{"compound": "Sr-åkermanite (distrontium magnesium disilicate)", "space_group": "P-421m, no. 113", "system": "at the r2SCAN geometry", "method": "r2SCANh", "calculated least direct gap [eV]": 6.40}
{"compound": "manganous bromide", "space_group": "P-3m1, no. 164", "method": "vdW-DF2", "formation energy [eV per atom]": -0.88, "expt.": "formation enthalpy = -384.9 kJ/mol (hexagonal, 298 K)"}